Computed values

* aluminium arsenide, (110) face, slab thickness = 6.1 Å: DFT (PBE) calculated bandgap energy 0.33 eV; vs observed: bulk AlAs (F-43m): band gap 2.16 eV (298 K)
* ordered Cd0.5Hg0.5Te0.5Se0.5 (space group No. 160): PBE+D3 calculated bandgap energy 0.00 eV
* iridium monosilicide (space group No. 198): hybrid DFT (HSE06) calculated bandgap energy 0.00 eV
* monoclinic hafnium(IV) oxide (space group No. 14), (010) face, slab thickness = 10.3 Å: LAK calculated bandgap energy 2.02 eV; vs observed: bulk HfO2 (monoclinic, P21/c): band gap 5.7 eV
* RhPd2 (space group P-3m1), (0001) surface, 6.7 Å film: DFT (PBEsol) calculated bandgap energy 0.00 eV
* Al2AsInP2 (space group No. 156), (11-20) face, slab thickness = 4.0 Å: HSEsol calculated bandgap energy 2.66 eV
* CuPt-ordered In0.5Ga0.5Sb, (11-20) face, slab thickness = 9.1 Å: DFT (r2SCAN) calculated bandgap energy 0.89 eV; vs observed: bulk In0.5Ga0.5Sb (alloy, F-43m): band gap 0.43 eV
* LiBi (space group P4/mmm), (110) surface, 9.4 Å film: optB86b-vdW calculated bandgap energy 0.00 eV; vs observed: bulk LiBi (α, L1_0, P4/mmm): band gap 0 eV (a metal, no gap)